We ran rev-vdW-DF2 on MoSi3C4 (P3m1) (remark: doubtful: it includes the strain energy of another functional's geometry) and found that its ΔHf is 0.0 eV per atom.
We ran CHGNet 0.3.0 (machine-learned potential) on B35 FeGe(10-10) (film 5.7 angstroms in thickness) and found that its γ_surf is 1.1 J/m2.